Simulation summary

Calculations on Ni9CuZn2 (P4/mmm) with r2SCAN meta-GGA yield a formation energy of -0.05 eV per atom.

With r2SCAN meta-GGA, we obtain for Zr12TaIn3 (P4/mmm) a volume of 22.3 Å³ per atom.

Calculations on RhF3 (Pnma) with r2SCAN meta-GGA yield an elastic constant (C11) of 119 GPa, an elastic constant (C12) of 10.8 GPa, an elastic constant (C13) of 73.6 GPa, an elastic constant (C22) of 204 GPa, an elastic constant (C23) of 7.4 GPa and an elastic constant (C33) of 95.9 GPa.

With r2SCAN+rVV10, we obtain for C17H13N (C2/c) an electrons per atom (filled shells, C 2p) of 2.9, a band centre from the valence band top (filled shells, C 2p) of -4.51 eV, an electrons per atom (filled shells, H 1s) of 0.7, a band centre from the valence band top (filled shells, H 1s) of -5.59 eV, an electrons per atom (filled shells, N 2p) of 3.6 and a band centre from the valence band top (filled shells, N 2p) of -3.21 eV.

With r2SCAN+U, we obtain for CaNi2O4 (I4_1/amd) a Curie temperature of 29 K, a mean field temperature of 43 K, a Curie Weiss temperature of 43 K, a magnon bandwidth of 43 meV, a spin wave stiffness of 46 meV Å² and an exchange stiffness of 0.47 pJ/m.

With r2SCAN+U, we obtain for MnSb2O6Te (C2/c) a mean spins with what they induce (Mn) of 5 μB.

With r2SCAN+rVV10, we obtain for C6H4CuN6O2 (P2_1/m) a largest spin moment within a sphere of 0.66 μB.

Calculations on Er2Ni21B6 (Fm-3m) with r2SCAN meta-GGA yield a plasma frequency of 2.75 eV, a rms Fermi velocity of 2.51 ×10⁵ m/s, a resistivity times mean free path of 19.2 ×10⁻¹⁶ Ω m² and a spin polarisation of current of 25 %.

With r2SCAN meta-GGA, we obtain for Zr2TaIn (P4/mmm) a resistivity times mean free path along worst axis of 26.3 ×10⁻¹⁶ Ω m².

With r2SCAN shifted to the HSE06 gap+SOC, we obtain for IrBiAs (P2_1/c) a refractive index at 589 nm (along b) of 4.25, a refractive index at 589 nm (at 48° from a) of 4.39 and a refractive index at 589 nm (at 24° from c) of 5.00.

Calculations on C12H15BN2 (P2_1/m) with r2SCAN+rVV10 yield an electron density of states mass of 2.9 m_e, an effective density of conduction states at 300 K of 1.2e+20 per cm³, a distance to the next conduction band of 0.15 eV, a hole mass of 3.0 m_e, a hole density of states mass of 3.2 m_e and an effective density of valence states at 300 K of 1.4e+20 per cm³.

With r2SCAN meta-GGA, we obtain for TlCu3S2 (C2/m) an electron density of states mass of 0.82 m_e, an effective density of conduction states at 300 K of 1.8e+19 per cm³, a distance to the next conduction band of 0.48 eV, a hole mass of 0.73 m_e, a hole density of states mass of 2.7 m_e and an effective density of valence states at 300 K of 1.1e+20 per cm³.

With r2SCAN meta-GGA, we obtain for Ni2Ru4Pt3 (C2/m) a mean interband ε2 from 800 to 2500 nm of 121.

With r2SCAN+rVV10, we obtain for CrSeBr (chromium selenide bromide) (P3m1) a field gradient Vzz (Cr) of -0.143 ×10²¹ V/m², a field gradient's asymmetry (Cr) of 0.00, a quadrupole coupling size (Cr) of 0.519 MHz, a highest NQR line (Cr) of 0.260 MHz, a field gradient Vzz (Se) of -9.16 ×10²¹ V/m² and a field gradient's asymmetry (Se) of 0.00.

With r2SCAN meta-GGA, we obtain for K3Si(NO3)F6 (P6_3/mmc) an electron mass (in the ab plane) of 6.6 m_e and an electron mass (along c) of 13 m_e.

With r2SCAN meta-GGA, we obtain for Ni2Cu3Ga8 (Cmmm) an interband ε2 (0.5 eV) of 87, an interband ε2 (0.75 eV) of 31, an interband ε2 (1 eV) of 15, an interband ε2 (1.25 eV) of 10, an interband ε2 (1.5 eV) of 9.6 and an interband ε2 (2 eV) of 19.